Simulation summary

| Crystal | Space group | Case | Method | Remark | Result |
|---|---|---|---|---|---|
| Si (silicon) | - | pair made of N on a lattice site and S on a lattice site, S = 1/2 center, net charge 0, symmetry ~C3v | r2SCAN on HSE06 geometries | the cell is far too small for this state; sensitive to the k-mesh | net spin on all the N atoms 0.02 electrons; net spin on all the S atoms 0.03 electrons; net spin on all the Si atoms 0.96 electrons |
| cubic yttria | - | pair made of a N-for-O substitution and an Y vacancy, -3 charge state, spin-1/2, at the Y site with 6 O neighbors at an average distance of 2.28 Å, near-C1 symmetry | r2SCAN on HSE06 geometries | - | net spin on all the N atoms 0.90 electrons; net spin on all the O atoms 0.09 electrons; net spin on all the Y atoms 0.01 electrons |
| β-silicon nitride | - | pair made of Si on the N site and a Ti-for-Si substitution, charge +3, spin 1, on the N site with 3 Si at a mean 1.74 Å, about Cs symmetry | PBEsol on HSE06 geometries | - | net spin on all the N atoms 0.17 electrons; net spin on all the Si atoms 0.20 electrons; net spin on all the Ti atoms 1.63 electrons |
| Si2N2O | Cmc21 | vanadium (V, which isn't a vacancy) on Si's site, charge -2, spin 3/2, about C1 symmetry | HSE06 hybrid DFT | - | net spin on all the N atoms 0.21 electrons; net spin on all the O atoms 0.07 electrons; net spin on all the Si atoms 0.10 electrons; net spin on all the V atoms 2.62 electrons |
| tetragonal rutile stannic oxide | - | pair made of a N-for-O substitution and a Sb-for-Sn substitution, q = +1, S = 1/2, approximate Cs symmetry | r2SCAN on HSE06 geometries | - | net spin on all the N atoms 0.91 electrons; net spin on all the O atoms 0.11 electrons; net spin on all the Sb atoms -0.01 electrons; net spin on all the Sn atoms -0.01 electrons |